At the HSE06 hybrid DFT level, a nearest-neighbor Li_i–Ti_Hf pair in monoclinic HfO2 [P21/c] (q = 0, S = 1/2, approximately C1 symmetry) shows a N↑ − N↓ summed over all Hf atoms of 0.01 electrons, a N↑ − N↓ summed over all Li atoms of 0.03 electrons, a N↑ − N↓ summed over all O atoms of 0.08 electrons and a N↑ − N↓ summed over all Ti atoms of 0.88 electrons.

According to DFT (PBEsol), the band of the symmetric Hf-N stretch of N bonded to two C and Hf (mixed with the rock of CH3 bonded to N; symmetric N-C stretch of CH3 bonded to N; one mode per cell) at the reacting site after the step O-H* + Hf(NMe2)4 → O-Hf(NMe2)3* + HNMe2 on OH/NH-terminated β-Si3N4(0001) (6.0 OH nm⁻², 6.0 NH nm⁻²) (cell covering 1.5 square nanometres) (remark: the product may have lower forms) has a mean bond distance of the stretching bonds of 2.009 Å.

At the r2SCAN meta-GGA level, Si-doped Σ13 (510)[001] symmetric tilt grain boundary in fcc Cu (0.98 nm² per solute atom) (remark: this method missed its lab check) shows an E_seg,min (from a bulk Cu substitutional site, negative if bound) of -0.34 eV.

According to a mean-field microkinetic model on RPBE//rev-vdW-DF2 (worse than guessing on published processes), thermal ALD of Ru on Ru(0001) from Ru(hfac)2(CO)2, then O2, then CH3OH (doses: 10 Pa for 2 s then 100 Pa for 10 s then 100 Pa for 10 s, with 5 s purges, hfac: hexafluoroacetylacetonate) (remark: this model missed its lab check; the model has no sink for the precursor's carbon, so any that stays limits growth; no growth of Ru, with solid RuO2 favoured; that may be false, as this functional puts deposition too far uphill) has a net growth per cycle (GPC) of Ru at 100 °C of 0.00 atoms/nm², a net growth per cycle (GPC) of Ru at 200 °C of 0.00 atoms/nm² and a net growth per cycle (GPC) of Ru at 300 °C of -0.024 atoms/nm².

According to PW6B95-D3(BJ)//ωB97X-D3(BJ), the ligand redistribution InF3(g) + In(CH3)3(g) → In(CH3)F2(g) + In(CH3)2F(g) (remark: not checked against measurements) has a reaction enthalpy ΔH_r (298 K) of -91.3 kJ mol⁻¹.

At the ωB97M-V/SMD//B3LYP-D4 level, Si–O bond cleavage in Si(OH)3-OH by F⁻ in aqueous solution (1 M etchant, 4 more waters treated explicitly, associative channel) (remark: this method missed its lab check) shows an electronic complexation energy (reactant complex minus separated reactants) of -62.1 kJ mol⁻¹, an electronic energy of the first transition state (Si-F bond formation) relative to the separated reactants of -34.9 kJ mol⁻¹, an electronic energy of the intermediate (IM, adduct) relative to the separated-reactant asymptote of -56.1 kJ mol⁻¹, an electronic energy of TS2 (Si-O bond cleavage and H transfer) relative to the separated reactants of 3.9 kJ mol⁻¹ and a product complex (PC) electronic energy relative to infinitely separated reactants of -46.6 kJ mol⁻¹.

At the LAK with a full core hole on r2SCAN geometries level, an O atom (neighbours Ga at 1.88 Å (which has 4 O), Ga at 1.90 Å (5 O), In at 2.10 Å (5 O)) in amorphous InGaZnO4 (cooled at 3 K/ps) (defect-free, quenched sample 5, 1 eV broadening, energy scale calibrated to ZnO's measured peak) (remark: such values missed their lab check; a learned potential made the glass) shows an E_onset (O K-edge, σ = 0.25 Mb) of 531.95 eV, an intensity-weighted mean energy of the O K-edge absorption (528–548 eV) of 538.73 eV, an O K-edge XANES peak energy (peak 1 of 2) of 534.9 eV and an absorption peak position E_peak at the O K edge (peak 2 of 2) of 538.3 eV.

According to r2SCAN on HSE06 geometries, a nearest-neighbor H_i–Sc_Mg pair in Mg1 O1 (q = +1, S = 1/2, approximately C_3v symmetry) (remark: this charge is never the stable one) has a N↑ − N↓ summed over all H atoms of 0.44 electrons, a N↑ − N↓ summed over all Mg atoms of 0.02 electrons, a N↑ − N↓ summed over all O atoms of 0.49 electrons and a N↑ − N↓ summed over all Sc atoms of 0.05 electrons.

According to harmonic transition-state theory on r2SCAN+rVV10//rev-vdW-DF2, the reaction Ti(C6H6)2* → Ti(cyclo[CCHCHCHCHCH])(C6H6)* + H* on Si-terminated TiSi(210) (axes b < c < a) (remark: the same calculation in rev-vdW-DF2 missed its lab check on barriers; an adsorbate's ring lies on the surface, and has nearly left its metal) has a log10 k_b (s⁻¹ per site, unit coverages) at 300 °C of 5.1.

At the harmonic transition-state theory on r2SCAN+rVV10//rev-vdW-DF2 level, the reaction HCOOH* → HCO* + OH* on Rh(111) precovered with 1.3 hfac per nm² (1.57 nm² cell, hfac: hexafluoroacetylacetonate) (remark: the same calculation in rev-vdW-DF2 missed its lab check on clean surfaces' barriers; the barrier may be too high, as the path starts above the reactants' lowest state; the slab's lower magnetic state isn't used) shows a log₁₀ of the forward rate constant k_f (s⁻¹) at 200 °C of 7.1, a log₁₀ of the forward rate constant k_f (s⁻¹) at 300 °C of 8.0, a log₁₀ of the forward rate constant k_f (s⁻¹) at 400 °C of 8.6 and a log10 k_b (s⁻¹ per site, unit coverages) at 300 °C of 6.4.

According to optB88-vdW on rev-vdW-DF2 geometries, an ordered monolayer of the amine C8H19N (R-NH2 → RNH2*, R = octyl) on unpassivated (110) face of rutile-structured GeO2 (3.74 × 10¹⁴ molecules/cm², 2 per cell) (remark: not checked against measurements; sensitive to the slab's thickness) has a ΔE_rxn per molecule (vs uncoated surface + gas, negative if favourable) of -2.45 eV.

According to r2SCAN+rVV10//rev-vdW-DF2, the reaction Mo(CH2CHCH2)Cp(CO)2* → Mo(CH2CHCH2)(CO)2* + (Cp)* on Mo(110) precovered with 11.4 O per nm² (1.75 nm² of surface per periodic cell) (remark: the same calculation in rev-vdW-DF2 missed its lab check on clean surfaces' barriers; the layer has a lower arrangement that the search missed; the layer rearranges into a higher form than its reference, and a lower one may exist; a lower path may have been missed; only an estimate, as no saddle converged; DFT didn't follow the whole path) has a transition-state level on the energy profile, with the gas-phase reactant as zero of 1.32 eV.

At the rev-vdW-DF2 level, interstitial Si beneath the Al-terminated (110) surface of γ-TiAl (indices of the four-atom cell, 1.5 Si atoms/nm², most stable site up to 2.15 Å deep) (remark: this method missed its lab check on pure metals; a whole plane shifted sideways, so it may depend on the slab's size; metastable, as a structure with a displaced host atom lies over 1 eV lower; reference state: metastable, as a structure with a displaced host atom lies lower) shows an E_rel with respect to Si_ads of 1.89 eV.

At the rev-vdW-DF2 level, the surface step AlH(CH3)2Cl* + NiCl* → AlH(CH3)Cl* + Ni(CH3)Cl* on the aluminum-terminated (100) face of NiAl shows an Al-C separation at the saddle point for the dissociating bond of 3.39 Å, a C–Ni distance in the transition state, forming bond of 3.41 Å, a magnitude of the TS imaginary frequency with the slab atoms held fixed of 126 cm^-1, a Q_ads^TS (Bader, net) of -3.83 e and a zero-point energy correction to the forward activation energy of -0.04 eV.

According to HSE06 on r2SCAN geometries, an O atom (bonded to 3 Ga; 2.92 Å from the defect) at an O vacancy holding one H (charge +1; as H on metal; the missing O was bonded to 2 Ga and 1 Zn; nearest metals Ga at 1.6 Å, Zn at 2.3 Å, Ga at 2.8 Å, Ga at 2.8 Å and Ga at 3.2 Å) in non-crystalline Ga-Zn oxide of metal composition Ga:Zn = 5:1 (remark: such values missed their lab check; a learned potential made the glass) has a ¹⁷O quadrupole coupling C_Q (eQV_zz/h) of 6.03 MHz.

According to r2SCAN meta-GGA, Al3 Nb1 [I4/mmm] (D022 structure, uniaxial tension along [001] at a constant hydrostatic pressure of 4 GPa, all other stress components relaxed, stress and strain measured from the hydrostatic state) (remark: past the first instability in r2SCAN) has a frequency of the softest non-translational phonon mode in a small supercell under 17.5% tensile strain (negative values denote imaginary modes) of -0.86 THz, a frequency of the softest non-translational phonon mode in a small supercell under 20% tensile strain (negative values denote imaginary modes) of -2.34 THz and a frequency of the softest non-translational phonon mode in a small supercell under 22.5% tensile strain (negative values denote imaginary modes) of -3.25 THz.

According to LAK on r2SCAN geometries, an O atom (bonded to 2 In and 1 Ga; 2.74 Å from the defect) at an O vacancy holding two H (charge 0; as two H on metals; the missing O was bonded to 1 In and 2 Ga; nearest metals Ga at 1.6 Å, Ga at 2.1 Å, In at 2.4 Å, Ga at 3.2 Å and Ga at 3.6 Å) in non-crystalline In-Ga oxide of metal composition In:Ga = 1:5 (remark: such values missed their lab check; a learned potential made the glass) has a ¹⁷O quadrupole coupling C_Q (eQV_zz/h) of 4.03 MHz.

At the transition-state theory on r2SCAN+rVV10 level, one H2O molecule in amorphous CaMgSi2O6 (at one cell's bottleneck, in a ring of 3 Mg, 2 Si and 5 O atoms, centred 1.52 Å from the nearest atom of the undisturbed glass, closest contact H to O 1.54 Å) (remark: not checked against measurements; a learned potential made the glass; bonds of the glass change; for the intact gas, which may also react with the glass; one of the path's saddles is unconfirmed, so the barrier may be too low; a lower path may be missing; uncertain by an order of magnitude or more; a real film may be far more permeable) shows a log₁₀ gas permeability in mol·m/(m²·s·Pa), that cell, dilute limit, 200 °C of -20.2, a log₁₀ gas permeability in mol·m/(m²·s·Pa), that cell, dilute limit, 400 °C of -19.0 and a log₁₀ gas permeability in mol·m/(m²·s·Pa), that cell, dilute limit, 900 °C of -17.7.

At the r2SCAN+rVV10 with HSE06 band edges level, C_i in In1 Sb1 (remark: an unsure finite-size correction; a lower state may be missing; spin-orbit coupling matters here, and is left out; this method missed its lab check) shows a trap level E_t − E_v (0/+) of 0.30 eV and a trap depth E_c − E_t (0/+) of 0.07 eV.

According to rev-vdW-DF2, the reaction HCO* → CH* + O* on Al/Co-terminated CoAl(110) precovered with 3.3 Al(CH3) per nm² (0.91 nm² cell) (remark: not checked against measurements; the program warned about an electronic state) has a ΔE of reaction with adsorbates at infinite separation of -0.74 eV.

At the harmonic transition-state theory on rev-vdW-DF2 level, CH3CH(CH2)OH* → CH3C(CH2)OH* + H* on Pt(111) (remark: this method missed its lab check on barriers) shows a log₁₀ of the forward rate constant k_f (s⁻¹) at 200 °C of 11.5, a log₁₀ of the forward rate constant k_f (s⁻¹) at 300 °C of 11.9, a log₁₀ of the forward rate constant k_f (s⁻¹) at 400 °C of 12.1 and a log10 k_b (s⁻¹ per site, unit coverages) at 300 °C of 7.1.

At the transition-state theory on HSE06-D3(BJ)//r2SCAN+rVV10 with a ωB97M-V cluster correction level, the etch step (*Ge)(*Si)(*SiH)GeF + HF(g) → (*Si)(*SiH)GeF2 + *GeH (HF breaking the Ge-Ge back bond) on Si0.5Ge0.5(100)-(2×1):H (one H per dimer atom) (initial d(Ge–F) = 1.77 Å, d(Ge–Si) = 2.40 and 2.47 Å, d(Ge–Ge) = 2.44 Å at the reacting Ge, cleaved bond 2.44 Å, cell area 1.22 nm²) (remark: r2SCAN+rVV10 missed its lab check on barriers; one random arrangement of the alloy) shows a decadic logarithm of the barrier-crossing frequency per vacant site in s⁻¹ from the gas at 1 Torr and 25 °C of -21.0, a decadic logarithm of the barrier-crossing frequency per vacant site in s⁻¹ from the gas at 1 Torr and 250 °C of -10.8, a decadic logarithm of the barrier-crossing frequency per vacant site in s⁻¹ from the gas at 1 Torr and 600 °C of -5.3, a log10 of the elementary-step rate constant in s⁻¹ from the adsorbed state at T = 25 °C of -19.0, a log10 of the elementary-step rate constant in s⁻¹ from the adsorbed state at T = 250 °C of -5.6 and a log10 of the elementary-step rate constant in s⁻¹ from the adsorbed state at T = 600 °C of 1.6.

At the rev-vdW-DF2 level, the reaction Ti(N(CH3)2)3(Cp)* → Ti(cyclo[CCHCHCHCH])(N(CH3)2)3* + H* on Si-terminated C54-TiSi2(111) precovered with 2.8 (Cp) per nm² (1.82 nm² of surface per periodic cell) (remark: this method missed its lab check on clean surfaces' barriers) shows an activation barrier relative to the adsorbed reactant of 1.74 eV and a transition-state level on the energy profile, with the gas-phase reactant as zero of 1.06 eV.

At the DFT (PBEsol) level, the band of the bend of CH bonded to two C and Si (mixed with the bend of CH bonded to two C; C-C stretch of CH bonded to two C; the 3rd highest in wavenumber of 3 such; one mode per cell) at the reacting site after the step Si-H* + CoCp2 → Si-C5H5* + CoH(C5H5) on hydrogen-terminated silicon (100)-(2×1) with one hydrogen atom at each end of every dimer (cell covering 1.2 square nanometres) (remark: not checked against measurements; the product may have lower forms; rough, from few k-points) shows an IR band intensity per simulation cell (sum over both field directions parallel to the surface) of 100 km/mol.

According to RPBE, Pt migration along the Ti-terminated Cu(111)/TiN(111) coincidence interface (surface cell ratio 4:3, misorientation 30°, ε1 = -2.4% and ε2 = -2.4% in TiN) (remark: the same calculation in r2SCAN missed its lab check; an idealized interface) has a diffusion activation energy along [-101], including any defect formation of 1.44 eV, a diffusion activation energy along [1-21], including any defect formation of 1.44 eV, a change in diffusion activation energy from bulk to boundary (direction of lowest activation energy) of -0.61 eV and a minimum Q_gb plus segregation energy, relative to lattice diffusion of -1.08 eV.

According to r2SCAN+rVV10//rev-vdW-DF2, the step in which adsorbed cyclo[CH(SiI2)CHCHCHCH] gives up I to the Si-terminated MoSi2(10-11) surface of hexagonal MoSi2, leaving cyclo[CH(SiI)CHCHCHCH]* (remark: the same calculation in rev-vdW-DF2 missed its lab check; the surface itself rearranges; the saddle has no imaginary mode on a rigid slab; the barrier may be too low, as DFT didn't follow the whole path) has an activation barrier relative to the adsorbed reactant of 0.33 eV.

At the rev-vdW-DF2 level, the reaction Al(N(CH3)2)(Cp)* → Al(N(CH3)2)* + (Cp)* on Al/Cu-terminated θ-CuAl2(101) (remark: this method missed its lab check) shows an activation barrier relative to the adsorbed reactant of 0.43 eV.

According to HSE06 hybrid DFT, Co on Ge's site in diamond-cubic Ge [Fd-3m] (at the measured lattice, charge -1, spin 1, about C3v symmetry, nucleus: Ge with 4 Ge at 2.44 to 2.45 Å, 6.18 Å from the atom with the most spin, mean of 6 alike) (remark: sensitive to the k-mesh; the isotropic part lacks core polarization) has a ⁷³Ge hyperfine principal value A_1 (ordered by increasing magnitude) of -4.00 MHz, an intermediate-magnitude principal value of the ⁷³Ge hyperfine tensor of -4.03 MHz and a germanium-73 hyperfine interaction along the principal axis of strongest coupling of -4.62 MHz.

According to optB86b-vdW on r2SCAN geometries, Zn migration by the vacancy mechanism in IrO2 [P42/mnm] (on Ir's site, paired with a vacancy of Ir) (remark: the same calculation in r2SCAN missed its lab check; a structure wasn't relaxed in its final electronic state) has an activation energy of diffusion at a fixed vacancy concentration of 4.02 eV.

According to r2SCAN+rVV10, an I atom (bonded to Hf, and to Ti of the surface; one of 3 alike) of intact adsorbed HfI4 on pristine anatase TiO2(101) (surface coverage 0.86 nm⁻²) has an interatomic distance between bonded I and Hf atoms of 2.94 Å, an interatomic distance of the I-Ti bond (adsorbate to substrate) of 2.82 Å and a vertical position with respect to the top non-H surface atom prior to adsorption of 2.0 Å.

According to r2SCAN meta-GGA, a nearest-neighbor V_O–C_Si pair in low quartz (SiO2) (total magnetic moment 0 μB for q = 0 and 1 μB for q = -1, metastable configuration at q = -1) (remark: this method missed its lab check) has a trap level E_t − E_v (−/0) of 6.27 eV and a trap depth E_c − E_t (−/0) of 0.34 eV.

At the PBEsol on HSE06 geometries level, Mg on Hf's site next to Sr on Hf's site in HfZrO4 [Pc] (polar orthorhombic phase, Hf and Zr in alternate (001) planes, charge -1, spin 1/2, about C1 symmetry, nucleus: Hf with 7 O at 2.05 to 2.27 Å, 4.56 Å from the atom with the most spin) (remark: this charge is never the stable one) shows a Voronoi spin population of the atom of 0.001 electrons.